First-principles data

Task: estimate the PBEsol result for an Ag_Pt center (site 3 of 4) in monoclinic ordered PtSi0.25Ge0.75 (Pm) (25% Ag-doped).
Answer: DOS within ~0.4 eV of EF 0.325 states/eV per atom

Task: estimate the SCAN result for NaLiSeS (P3m1) (remark: doubtful: it includes the strain energy of another functional's geometry).
Answer: enthalpy of formation -1.00 eV/atom

Task: estimate the PBEsol result for a neutral As-on-In antisite (site 2 of 2) in InGaAs2 (P3m1) (32-atom cell, from the pure elements) (remark: doubtful: it includes the strain energy of another functional's geometry).
Answer: defect formation energy 1.38 eV

Q: What does AM05 give for a Vac_Hf (q = 0) center in monoclinic hafnium oxide (periodic cell with 24 atoms)?
A: The net spin magnetisation per cell is 4 μ_B and the maximum atom-resolved spin moment is 0.794 μ_B.

Q: What does PBE give for a film, in (100) orientation, of molybdenum disilicide (roughly 8 Å in thickness, outermost Mo sites occupied by W)?
A: The calculated Eg is 0.00 eV.

Task: estimate the WC result for the (11-20) surface of Zr2CN (R-3m) (9.8 Å film).
Answer: work function 3.10 eV

Q: What does PBEsol give for a Ni_Zr (q = 0) center in cubic Laves phase Ni2Zr (periodic cell with 24 atoms)?
A: The DOS within ~0.4 eV of EF is 0.890 states/eV per atom.

Q: What does PBE give for hexagonal CaKCO3F(11-20) (P-6m2) (film thickness 7.7 Å)?
A: The calculated Eg is 3.80 eV.

Q: What does PBE give for rhombohedral CdGePAs(11-20) (R3m) (film thickness 4.1 Å)?
A: The electron affinity (EA) is 4.29 eV.

Task: estimate the PBEsol result for the (0001) surface of Co3Si (P63/mmc) (7.8 Å film).
Answer: DOS within ~0.2 eV of EF 1.644 states/eV per atom

Q: What does PBEsol give for a P_S center (site 1 of 3) in triclinic Zn4Be2S3Se3 (P1) (sublattice concentration 1/9)?
A: The a-axis lattice constant is 3.760 Å, the cell parameter along the b axis is 7.554 Å, the lattice parameter c is 8.441 Å, the average of the 4 shortest interatomic distances from the doping site is 2.243 Å and the relative change in volume per atom is 0.130 %.

Task: estimate the HSE03 result for an ultrathin sheet of rhombohedral graphite (carbon) (R-3m) (2-layer slab).
Answer: calculated Eg 0.00 eV
As measured, C (graphene, P6/mmm) has a band gap of 0.26 eV (film, epitaxial monolayer on SiC, substrate-induced gap).

Task: estimate the PET-OMat-S+D3(BJ) (machine-learned potential) result for monoclinic GeHf3Sn2N8 (Pm) (remark: doubtful: the cell and its end members may not have kept one structure).
Answer: mixing energy relative to GeSn5N8 and GeHf5N8 in the Pm structure 21.26 meV per atom

Task: estimate the rev-vdW-DF2 result for MoSeTe (P3m1).
Answer: a-axis lattice constant 3.418 Å and lattice parameter c 27.07 Å

Q: What does PBE give for orthorhombic NiPdGe2(100) (Pmn21) (film thickness 7.0 Å) (remark: doubtful: it includes the strain energy of another functional's geometry)?
A: The surface energy per unit area is 1.22 J/m^2.

Task: estimate the PBEsol result for a sheet of Cr2Br3Cl3 (remark: doubtful).
Answer: IP 6.18 eV